{"compound": "wurtzite GaN with 4.17% Be and 4.17% Si on the cation sublattice", "system": "zero stress, single Ga44Be2Si2N48 SQS, lowest-energy unconstrained switching path found, 48 f.u. reversed", "method": "PBEsol", "remark": "not checked against measurements", "activation barrier for ferroelectric switching [meV per formula unit]": 111.0}
{"compound": "polar orthorhombic (Pca21) HfO2 with Ti on 12.5% of the cation sites", "system": "(001) film at +2% biaxial strain, one quasi-random Hf28Ti4O64 cell, uniform polarization reversal with oxygen crossing the cation planes, through Pbcm", "method": "HSE06 on r²SCAN+rVV10 geometries", "remark": "not checked against measurements", "activation barrier for ferroelectric switching [meV per formula unit]": 197.9}
{"compound": "polar Pca2₁ phase of Hf0.5Zr0.5O2 with 3.12 cat.% Sr and compensating vacancies on 1.56% of O sites", "system": "(001) thin film, in-plane biaxial strain 0%, one Zr16Hf15SrO63 quasirandom supercell, homogeneous ferroelectric switching along the Pbcm path in which O²⁻ penetrates the cation planes", "method": "r2SCAN", "remark": "not checked against measurements", "activation barrier for ferroelectric switching [meV per formula unit]": 159.8, "E_reversed − E_initial (dopants fixed in place) [meV per formula unit]": 0.8, "c-axis spontaneous polarization, half the polarization change on switching [μC/cm2]": 66.4}
{"compound": "polar orthorhombic (Pca21) Hf0.5Zr0.5O2 with Ti on 12.5% of the cation sites", "system": "(111) film at -2% biaxial strain, one quasi-random Hf14Zr14Ti4O64 cell, uniform polarization reversal through the tetragonal structure", "method": "r²SCAN+rVV10", "remark": "not checked against measurements; the tetragonal structure is distorted", "activation barrier for ferroelectric switching [meV per formula unit]": 40.8, "E_reversed − E_initial (dopants fixed in place) [meV per formula unit]": -0.7, "c-axis spontaneous polarization, half the polarization change on switching [μC/cm2]": 59.1, "spontaneous polarization along the film normal [μC/cm2]": 35.2}
{"compound": "wurtzite ZnO with S on 4.17% of the anion sites", "system": "stress-free, Zn48O46S2 cell, uniform polarization reversal through the layered hexagonal structure", "method": "r²SCAN+rVV10", "remark": "not checked against measurements", "activation barrier for ferroelectric switching [meV per formula unit]": 131.1, "E_reversed − E_initial (dopants fixed in place) [meV per formula unit]": 0.0, "c-axis spontaneous polarization, half the polarization change on switching [μC/cm2]": 84.2}
{"compound": "polar o-phase of ZrO2 (Pca2₁)", "system": "(101)-oriented film under -3% epitaxial (biaxial) strain, coherent switching in which polar and spacer layers interchange", "method": "LDA", "remark": "not checked against measurements", "activation barrier for ferroelectric switching [meV per formula unit]": 34.4, "c-axis spontaneous polarization, half the polarization change on switching [μC/cm2]": 63.3}
{"compound": "GaN:P (wurtzite, 4.17% of anion sites substituted)", "system": "no applied stress, Ga48P2N46 supercell, polarization reversed uniformly by way of the layered hexagonal phase", "method": "PBEsol", "remark": "not checked against measurements", "activation barrier for ferroelectric switching [meV per formula unit]": 485.6, "E_reversed − E_initial (dopants fixed in place) [meV per formula unit]": 0.0, "c-axis spontaneous polarization, half the polarization change on switching [μC/cm2]": 131.3}
{"compound": "polar orthorhombic (Pca21) ZrO2 with V on 6.25% of the cation sites and N on 3.12% of the anion sites", "system": "zero stress, single Zr30V2O62N2 SQS, lowest-energy unconstrained switching path found, 32 f.u. reversed", "method": "PBEsol", "remark": "not checked against measurements", "activation barrier for ferroelectric switching [meV per formula unit]": 20.5}
{"compound": "wurtzite Al0.75Sc0.25N:Hf with 6.25% cation-site substitution and 2.08% of cation sites vacant for charge compensation", "system": "(0001) thin film, -2% epitaxial strain, one Al32Sc12Hf3N48 SQS supercell, lowest unconstrained path found for ferroelectric switching of 48 f.u.", "method": "LDA", "remark": "not checked against measurements", "activation barrier for ferroelectric switching [meV per formula unit]": 70.4}
{"compound": "polar o-phase of Hf0.5Zr0.5O2 (Pca2₁)", "system": "(101) thin film, in-plane biaxial strain +2%, one Hf16Zr16O64 quasirandom supercell, homogeneous ferroelectric switching along the Pbcm path in which O²⁻ penetrates the cation planes", "method": "r2SCAN", "remark": "not checked against measurements", "activation barrier for ferroelectric switching [meV per formula unit]": 193.3, "c-axis spontaneous polarization, half the polarization change on switching [μC/cm2]": 72.2}
{"compound": "wurtzite AlN with 16.7% Zn and 16.7% Zr on the cation sublattice", "system": "uniform switching path through layered-hexagonal, (0001) film, ε_biax = -1%, one quasirandom Al32Zn8Zr8N48 cell", "method": "r²SCAN+rVV10", "remark": "not checked against measurements", "activation barrier for ferroelectric switching [meV per formula unit]": 377.0, "E_reversed − E_initial (dopants fixed in place) [meV per formula unit]": -8.1, "c-axis spontaneous polarization, half the polarization change on switching [μC/cm2]": 124.6}
{"compound": "wurtzite GaN with 25% Cr on the cation sublattice", "system": "zero stress, single Ga36Cr12N48 SQS, lowest-energy unconstrained switching path found, 48 f.u. reversed", "method": "r²SCAN+rVV10", "remark": "not checked against measurements; a structure has almost no gap, so the k-mesh may be too coarse; an electronic state is unsure", "activation barrier for ferroelectric switching [meV per formula unit]": 108.3}
{"compound": "wurtzite AlN with 25% Be and 25% Ti on the cation sublattice", "system": "zero stress, single Al24Be12Ti12N48 SQS, lowest-energy unconstrained switching path found, 48 f.u. reversed", "method": "r2SCAN", "remark": "not checked against measurements", "activation barrier for ferroelectric switching [meV per formula unit]": 49.1}
{"compound": "polar Pca2₁ phase of HfO2 with 12.5 cat.% Ho and compensating vacancies on 3.12% of O sites", "system": "cell relaxed to zero stress, single Hf28Ho4O62 SQS, all units switched together through Pbcm, oxygen penetrating the cation planes", "method": "r2SCAN", "remark": "not checked against measurements", "activation barrier for ferroelectric switching [meV per formula unit]": 190.0, "E_reversed − E_initial (dopants fixed in place) [meV per formula unit]": 23.2, "c-axis spontaneous polarization, half the polarization change on switching [μC/cm2]": 70.3}
{"compound": "ZrO2:(Al,W) in the polar Pca2₁ phase, on 6.25% and 3.12% of cation sites respectively", "system": "zero stress, single Zr29Al2WO64 SQS, lowest-energy unconstrained switching path found, 32 f.u. reversed", "method": "HSE06 on r²SCAN+rVV10 geometries", "remark": "not checked against measurements", "activation barrier for ferroelectric switching [meV per formula unit]": 6.2}
{"compound": "polar Pca2₁ phase of Hf0.75Zr0.25O2 with 12.5 cat.% Gd and compensating vacancies on 3.12% of O sites", "system": "zero stress, single Hf21Zr7Gd4O62 SQS, lowest-energy unconstrained switching path found, 32 f.u. reversed", "method": "HSE06 on r²SCAN+rVV10 geometries", "remark": "not checked against measurements; its saddle is one of uniform reversal", "activation barrier for ferroelectric switching [meV per formula unit]": 35.3}
{"compound": "AlN:P (wurtzite, 2.08% of anion sites substituted)", "system": "lowest unconstrained ferroelectric switching pathway identified for 48 f.u., Al48PN47 supercell, zero external stress", "method": "r²SCAN+rVV10", "remark": "not checked against measurements", "activation barrier for ferroelectric switching [meV per formula unit]": 89.3}
{"compound": "wurtzite AlN with 8.33% Mg and 8.33% Hf on the cation sublattice", "system": "uniform switching path through layered-hexagonal, (0001) film, ε_biax = +3%, one quasirandom Al40Mg4Hf4N48 cell", "method": "LDA", "remark": "not checked against measurements", "activation barrier for ferroelectric switching [meV per formula unit]": 102.3, "E_reversed − E_initial (dopants fixed in place) [meV per formula unit]": 0.0, "c-axis spontaneous polarization, half the polarization change on switching [μC/cm2]": 105.9}
{"compound": "wurtzite AlN with 4.17% Ga and 4.17% Gd on the cation sublattice", "system": "stress-free, one Al44Ga2Gd2N48 SQS, homogeneous ferroelectric reversal along the path through the layered-hexagonal nonpolar reference", "method": "LDA", "remark": "not checked against measurements", "activation barrier for ferroelectric switching [meV per formula unit]": 209.8, "E_reversed − E_initial (dopants fixed in place) [meV per formula unit]": 0.9}
{"compound": "wurtzite GaN with 33.3% Gd on the cation sublattice", "system": "(0001) thin film, +1% epitaxial strain, one Ga32Gd16N48 SQS supercell, lowest unconstrained path found for ferroelectric switching of 48 f.u.", "method": "LDA", "remark": "not checked against measurements", "activation barrier for ferroelectric switching [meV per formula unit]": 52.1}
{"compound": "polar Pca2₁ phase of ZrO2 with 6.25 cat.% Ba and compensating vacancies on 3.12% of O sites", "system": "(001) thin film, in-plane biaxial strain +2%, one Zr30Ba2O62 quasirandom supercell, homogeneous ferroelectric switching along the Pbcm path in which O²⁻ penetrates the cation planes", "method": "PBEsol", "remark": "not checked against measurements", "activation barrier for ferroelectric switching [meV per formula unit]": 122.5, "E_reversed − E_initial (dopants fixed in place) [meV per formula unit]": 0.1, "c-axis spontaneous polarization, half the polarization change on switching [μC/cm2]": 64.9}
{"compound": "wurtzite GaN with 8.33% Zn and 8.33% Zr on the cation sublattice", "system": "(0001) thin film, -2% epitaxial strain, one Ga40Zn4Zr4N48 SQS supercell, lowest unconstrained path found for ferroelectric switching of 48 f.u.", "method": "r²SCAN+rVV10", "remark": "not checked against measurements", "activation barrier for ferroelectric switching [meV per formula unit]": 114.9}
{"compound": "wurtzite GaN with 4.17% Be and 4.17% Hf on the cation sublattice", "system": "stress-free, one Ga44Be2Hf2N48 SQS, homogeneous ferroelectric reversal along the path through the layered-hexagonal nonpolar reference", "method": "LDA", "remark": "not checked against measurements", "activation barrier for ferroelectric switching [meV per formula unit]": 426.7, "E_reversed − E_initial (dopants fixed in place) [meV per formula unit]": -1.2, "c-axis spontaneous polarization, half the polarization change on switching [μC/cm2]": 135.5}
{"compound": "wurtzite AlN with 16.7% Zn and 16.7% Si on the cation sublattice", "system": "uniform switching path through layered-hexagonal, (0001) film, ε_biax = -2%, one quasirandom Al32Zn8Si8N48 cell", "method": "HSE06 on r²SCAN+rVV10 geometries", "remark": "not checked against measurements", "activation barrier for ferroelectric switching [meV per formula unit]": 632.7}